Calculated properties

H-covered Si(001)-2×1, strained by +1.5% in its plane, neutral Ge atom on Si's site, 2.44 nm² cell by rev-vdW-DF2//r2SCAN+rVV10 (remark: r2SCAN+rVV10 missed its lab check) -> energy of the atom in the outermost layer relative to the ninth layer 0.09 eV, layer-9-to-layer-2 segregation energy, negative values favour segregation -0.03 eV, ΔE(9→3) between dimer rows, negative when favorable -0.05 eV, segregation energy from the ninth to the third atomic layer (under a dimer row), negative if favourable 0.03 eV, fourth-layer segregation energy between the dimer rows, referenced to the ninth layer, negative if favourable -0.04 eV, E(layer 4, under a dimer row) − E(layer 9) 0.04 eV
H-terminated Si(001)-(2×1), neutral P atom on Si's site, 2.36 nm² cell by rev-vdW-DF2//r2SCAN+rVV10 (remark: r2SCAN+rVV10 missed its lab check) -> energy of the atom in the outermost layer relative to the ninth layer 0.22 eV, layer-9-to-layer-2 segregation energy, negative values favour segregation 0.00 eV, ΔE(9→3) between dimer rows, negative when favorable 0.24 eV, segregation energy from the ninth to the third atomic layer (under a dimer row), negative if favourable -0.11 eV, fourth-layer segregation energy between the dimer rows, referenced to the ninth layer, negative if favourable 0.15 eV, E(layer 4, under a dimer row) − E(layer 9) -0.08 eV
clean Si(001)-2×1, strained by +1.5% in its plane, neutral Sb atom on Si's site, 2.44 nm² cell by RPBE//r2SCAN+rVV10 (remark: r2SCAN+rVV10 missed its lab check) -> energy of the atom in the outermost layer relative to the ninth layer -1.51 eV, layer-9-to-layer-2 segregation energy, negative values favour segregation -0.46 eV, ΔE(9→3) between dimer rows, negative when favorable -0.37 eV, segregation energy from the ninth to the third atomic layer (under a dimer row), negative if favourable -0.13 eV, fourth-layer segregation energy between the dimer rows, referenced to the ninth layer, negative if favourable -0.31 eV, E(layer 4, under a dimer row) − E(layer 9) -0.22 eV